Simulation summary

GW (G₀W₀@HSE06) predicts that palmierite-type Ba3Nb2O8 has a calculated smallest direct gap of 6.614 eV.
r2SCAN meta-GGA predicts that GaAl3N3As in Cm, no. 8 (at p = 4 GPa) has a density of states within about 0.2 eV of the Fermi level of 0.064 states/eV per atom.